When the reaction O-AlMe(OiPr)* + H2 → O-AlH(OiPr)* + CH4 (co-reactant's ligand exchange; following O-H* + AlMe2(OiPr) → O-AlMe(OiPr)* + CH4; the grafted Al is bonded to one O and one OH of the surface) on (101) face of α-cristobalite (SiO2) bearing 4.9 single silanols (≡Si–OH) per square nanometre (1.63 nm² supercell) is calculated with rev-vdW-DF2//r²SCAN+rVV10 (remark: r2SCAN+rVV10 missed its lab check on barriers), the activation energy from the adsorbed state is 1.92 eV, the ΔE‡ relative to separated reactants is 1.86 eV, the reverse barrier height measured from the adsorbed product state is 2.18 eV and the overall activation energy (maximum energy increase from any state to any later state, including desorption) is 1.92 eV.
When the etch step (*N)2(*NH)Si(NH2) + HCl(g) → (*N)2(*NH)SiCl + NH3(g) (HCl replacing NH2) on amorphous Si3N4 with 4.3 NH2 and 4.3 NH per nm² (at the Si that starts bonded to N at 1.71, N at 1.71, N at 1.81 and N at 1.85 Å, whose 1.71 Å bond breaks, 1.16 nm² cell) is calculated with HSE06-D3(BJ)//r²SCAN+rVV10 (remark: r2SCAN+rVV10 missed its lab check on barriers; a higher saddle may lie on the way; a proton is already shared or passed in the adsorbed state; its edge-sharing tetrahedra may be unusually reactive; one patch of a glass that a learned potential made; one site of one small amorphous model; the saddle covers only a later part of the step; the surface is metastable, as it has a lower form), the activation energy from the adsorbed state is 1.68 eV.